First-principles data

GGA-PBEsol predicts that silver palladium indium antimonide (AgPd₅InSb) [I4mm, no. 107] (remark: doubtful: the cell and its end members may not have kept one structure) has an excess enthalpy over a mechanical mixture of I4/mmm Ag₆InSb and I4/mmm Pd₆InSb of -47.50 meV per atom.